## hexagonal WRe₄C₃ (P6̄m2, no. 187)
r2SCAN meta-GGA results
modulus of rigidity: 286 GPa
elastic modulus: 699 GPa

## α-NaFeO2-type SrHfN₂
r2SCAN meta-GGA results
modulus of rigidity: 123 GPa
elastic modulus: 297 GPa

## hexagonal Na₂TaNbTe₄ (P6̄m2, no. 187)
r2SCAN+rVV10 results
modulus of rigidity: 34 GPa
elastic modulus: 85 GPa

## monoclinic Os₂As₂TeSe (P2₁, no. 4)
r2SCAN+rVV10 results
modulus of rigidity: 104 GPa
elastic modulus: 255 GPa

## monoclinic Ta₄Fe₃CoSi₄ (Pm, no. 6)
r2SCAN+rVV10 results
modulus of rigidity: 126 GPa
elastic modulus: 316 GPa

## orthorhombic Ca₂CdO₃ (Cmcm, no. 63)
r2SCAN meta-GGA results
modulus of rigidity: 31 GPa
elastic modulus: 84 GPa

## monoclinic SrZnBeO₃ (Cc, no. 9)
r2SCAN meta-GGA results
modulus of rigidity: 52 GPa
elastic modulus: 138 GPa

## monoclinic Ga₂Ge₂O₇ (P2₁/c, no. 14)
r2SCAN meta-GGA results
modulus of rigidity: 56 GPa
elastic modulus: 146 GPa

## hexagonal Li₂Hf₃N₄ (P6₃mc, no. 186)
r2SCAN meta-GGA results
modulus of rigidity: 136 GPa
elastic modulus: 328 GPa

## CaGaN (P4/nmm)
r2SCAN+rVV10 results
modulus of rigidity: 60 GPa
elastic modulus: 146 GPa

## tetragonal LuTiSi (P4/nmm, no. 129)
DFT (PBEsol) results
modulus of rigidity: 55 GPa
elastic modulus: 140 GPa

## orthorhombic ScGe (Cmcm, no. 63)
DFT (PBEsol) results
modulus of rigidity: 63 GPa
elastic modulus: 156 GPa

## hexagonal Sr₃Si₂C₁₂ (P6̄m2, no. 187)
r2SCAN meta-GGA results
modulus of rigidity: 78 GPa
elastic modulus: 193 GPa

## K19BaO(CN2)8F3 (C2)
r2SCAN+rVV10 results
modulus of rigidity: 15 GPa
elastic modulus: 39 GPa

## monoclinic K₈Zn₄Ge₄O₁₅(O₂) (P2₁, no. 4)
r2SCAN meta-GGA results
modulus of rigidity: 27 GPa
elastic modulus: 71 GPa

## BeAs2O6 (P42/mnm)
r2SCAN meta-GGA results
modulus of rigidity: 144 GPa
elastic modulus: 356 GPa